DFT results

BEEF-vdW on rev-vdW-DF2 geometries gives an ordered monolayer of the sulfonic acid C18H38O3S (R-SO3H → RSO3* + H*, R = octadecyl, H* on a surface anion) on clean rutile TiO2(110) (remark: this kind of calculation missed its lab check; sensitive to the slab's thickness; at one density or more, not every molecule is bonded to the surface; at one density or more, protons moved, so the layer isn't quite the equation's product) a molecular areal density of lowest energy per molecule (candidates 2.61, 3.49 and 5.23) of 2.61 molecules/nm².
r²SCAN+rVV10 on rev-vdW-DF2 geometries gives an ordered monolayer of the alcohol C10H5F17O (R-OH → RO* + H*, R = 1H,1H,2H,2H-perfluorodecyl, H* on a surface anion) on clean rutile SnO2(110) (remark: this kind of calculation missed its lab check; sensitive to the slab's thickness) a molecular areal density of lowest energy per molecule (candidates 1.86, 2.33 and 3.11) of 1.86 molecules/nm².